Computed values

r²SCAN predicts that Ta4Mo [R-3m] (ε_[11-20] = +1.5%, uniaxial) has a frequency of the lowest Γ-point optical mode (negative values denote imaginary frequencies) of 121.6 cm^-1.